DFT results

When an N atom (in C6H18N3Si; bonded to 2 C and Si) of reacted SiH(NMe2)3 (split into C6H18N3Si (on Al and Ni) and H (on Ni)) on clean (110)-oriented NiAl surface (coverage 1.08 per nm²) is calculated with RPBE ΔSCF on r²SCAN+rVV10 geometries (remark: its lab check passed, but had no case like this; other products may be lower; the hole is probably overscreened in this small cell), the binding energy Eb of the nitrogen 1s level with respect to the Fermi energy after calibration to one experimental line is 398.83 eV.
We ran LAK ΔSCF on r²SCAN geometries on an N atom (bonded to 5 Ti at 2.06 to 2.13 Å; 2.2 Å into the electrode from the electrode's outer plane) in a stack of a-HfO2 between two TiN(001) contacts (5.2 extra O/nm²) (remark: atoms' shifts narrowly missed their lab check; one small model of the interface; the stack has a lower, rebuilt form) and found that its binding energy of the nitrogen 1s core level from the Fermi energy, calibrated using one experimental line is 396.65 eV and its EB(N 1s) − mean EB(N 1s, electrode interior) is -0.59 eV.
When a surface N atom (bonded to H and Si, and to Hf of the adsorbate; accepting an H bond from N; 0.1 Å above the adsorbate-free surface's top heavy atom) beside the adsorbed product of the step N-Hf(NMe2)3* + N2H4 → N-Hf(NMe2)2(NHNH2)* + HNMe2 (earlier: Hf(NMe2)4 binds at N-H and loses NMe2 as HNMe2) on (0001) surface of β-Si3N4 with NH2 and NH coverages of 6.0 and 6.0 nm⁻² (coverage 0.67 per nm²) is calculated with PBEsol ΔSCF on r²SCAN+rVV10 geometries (remark: its lab check passed, but had no case like this; the product may have lower forms), the N 1s core-electron binding energy (CEBE) from the adsorbate-free substrate's vacuum level on a scale anchored to one measured line is 400.44 eV and the nitrogen 1s core-electron binding energy shift (ΔCEBE) from the same level in the substrate is -0.11 eV.
We ran PBEsol ΔSCF on r²SCAN+rVV10 geometries on a surface N atom (bonded to Al, and to W of the adsorbate; accepting an H bond from N; level with the adsorbate-free surface's top heavy atom) beside the adsorbed product of the step N-H* + WF6 → N-WF5* + HF on (10-10) surface of AlN with one NH2 group bound to each outermost aluminum atom and one hydrogen atom to each outermost nitrogen atom (coverage 1.08 per nm²) (remark: its lab check passed, but had no case like this; the product may have lower forms) and found that its N 1s core-electron binding energy (CEBE) from the adsorbate-free substrate's vacuum level on a scale anchored to one measured line is 400.63 eV and its nitrogen 1s core-electron binding energy shift (ΔCEBE) from the same level in the substrate is -0.32 eV.
When an N atom (bonded to 6 Ti at 2.05 to 2.15 Å; 1.2 Å into the electrode from the electrode's outer plane that the polarization points away from) in a stack of o-phase Hf0.5Zr0.5O2 MIM stack with TiN(111) as both electrodes is calculated with r²SCAN ΔSCF (remark: atoms' shifts narrowly missed their lab check; one small model of the interface; the stack's own moments are left out), the binding energy of the nitrogen 1s core level from the Fermi energy, calibrated using one experimental line is 397.54 eV and the EB(N 1s) − mean EB(N 1s, electrode interior) is 0.48 eV.
When an N atom (bonded to 2 N) of intact adsorbed benzotriazole on dried amorphous SiO2 surface with strained, exposed Si and a free OH density of 1.4 nm⁻² (coverage 0.69 per nm²) is calculated with HSE06 ΔSCF on r²SCAN+rVV10 geometries (remark: its lab check passed, but had no case like this; one small patch, and a learned potential made the glass; the surface is metastable, as it has a lower form; less sure, as electrons probably drifted into a level that the hole pulls down), the N 1s core-electron binding energy (CEBE) from the adsorbate-free substrate's vacuum level on a scale anchored to one measured line is 408.06 eV.
We ran r²SCAN ΔSCF on an N atom (bonded to 5 Ti at 2.12 to 2.15 Å and 1 Zr at 2.64 Å; in the electrode's outer plane) in a stack of a-ZrO2 between two TiN(001) contacts (5.2 extra O/nm²) (remark: atoms' shifts narrowly missed their lab check; one small model of the interface) and found that its binding energy of the nitrogen 1s core level from the Fermi energy, calibrated using one experimental line is 396.66 eV and its EB(N 1s) − mean EB(N 1s, electrode interior) is -0.62 eV.
We ran PBEsol ΔSCF on r²SCAN+rVV10 geometries on an N atom (in N2; bonded to N, and to Ti of the surface) of reacted N2O (split into N2 (on Ti) and O (on Ti)) on bare TiN(100) (coverage 0.86 per nm²) (remark: its lab check passed, but had no case like this; other products may be lower) and found that its binding energy Eb of the nitrogen 1s level with respect to the Fermi energy after calibration to one experimental line is 400.34 eV and its nitrogen 1s core-electron binding energy shift (ΔCEBE) from the same level in the substrate is 2.91 eV.
When an N atom (bonded to 2 C and Si, and to Ru of the surface) of intact adsorbed SiH3(NMe2) on clean (110)-oriented RuAl surface (coverage 1.00 per nm²) is calculated with r²SCAN ΔSCF on r²SCAN+rVV10 geometries (remark: its lab check passed, but had no case like this; at best metastable, as a reacted form is lower), the binding energy Eb of the nitrogen 1s level with respect to the Fermi energy after calibration to one experimental line is 399.52 eV.
We ran PBEsol ΔSCF on r²SCAN+rVV10 geometries on an N atom (in C4H12HfN2; bonded to 2 C and Hf) of the adsorbed product of the step O-H* + O-Hf(NMe2)3* → (O)2Hf(NMe2)2* + HNMe2 (earlier: Hf(NMe2)4 binds at O-H and loses NMe2 as HNMe2) on hydroxylated monoclinic HfO2(-111), with 2.3 terminal OH and 2.3 bridging OH per nm² (coverage 0.76 per nm²) (remark: its lab check passed, but had no case like this; the product may have lower forms) and found that its N 1s core-electron binding energy (CEBE) from the adsorbate-free substrate's vacuum level on a scale anchored to one measured line is 402.77 eV.
When an N atom (in C2H6N; bonded to 2 C, and to Si of the surface) of reacted Sn(NMe2)4 (split into C6H18N3Sn (on Ge) and C2H6N (on Si)) on H/Si0.5Ge0.5(100)-(2×1) with two H per dimer, one on each atom (coverage 0.82 per nm²) is calculated with HSE06 ΔSCF on r²SCAN+rVV10 geometries (remark: its lab check passed, but had no case like this; one random arrangement of the alloy; other products may be lower), the N 1s core-electron binding energy (CEBE) from the adsorbate-free substrate's vacuum level on a scale anchored to one measured line is 402.78 eV.
When an N atom (bonded to 2 C and Zr; accepting an H bond from O; one of 3 alike) of intact adsorbed Zr(NMe2)4 on hydroxylated α-Al2O3 (0001) facet with bridge-bonded OH at a surface concentration of 15.3/nm² (coverage 0.73 per nm²) is calculated with r²SCAN ΔSCF on r²SCAN+rVV10 geometries (remark: its lab check passed, but had no case like this), the N 1s core-electron binding energy (CEBE) from the adsorbate-free substrate's vacuum level on a scale anchored to one measured line is 401.93 eV.
When an N atom (bonded to N and C) of intact adsorbed benzotriazole on Ir(111) surface with a 1/4 ML (2×2) oxygen overlayer in fcc hollow sites (coverage 0.98 per nm²) is calculated with r²SCAN ΔSCF on r²SCAN+rVV10 geometries (remark: its lab check passed, but had no case like this), the binding energy Eb of the nitrogen 1s level with respect to the Fermi energy after calibration to one experimental line is 398.74 eV.
When an N atom (bonded to 3 C, and to Ru of the surface; one of 2 alike) of intact adsorbed 1,3-dimethylimidazol-2-ylidene on bare Ru(0001) (coverage 0.99 per nm²) is calculated with PBEsol ΔSCF on r²SCAN+rVV10 geometries (remark: its lab check passed, but had no case like this), the binding energy Eb of the nitrogen 1s level with respect to the Fermi energy after calibration to one experimental line is 400.36 eV.
We ran PBEsol ΔSCF on r²SCAN+rVV10 geometries on an N atom (bonded to 3 Si, and to Mg of the surface) of intact adsorbed trisilylamine on clean (100)-oriented MgO surface (coverage 0.71 per nm²) (remark: its lab check passed, but had no case like this; at best metastable, as a reacted form is lower) and found that its N 1s core-electron binding energy (CEBE) from the adsorbate-free substrate's vacuum level on a scale anchored to one measured line is 402.46 eV.
When an N atom (bonded to 2 C and Sn; one of 4 alike) of gaseous tetrakis(ethylmethylamido)tin (Sn(NEtMe)4) (isolated molecule) is calculated with RPBE ΔSCF on r²SCAN+rVV10 geometries, the vacuum-referenced N 1s core-level binding energy calibrated against one experimental peak is 403.05 eV and the ΔEB(N 1s) relative to N bound to 3 H in NH3(g) is -2.47 eV.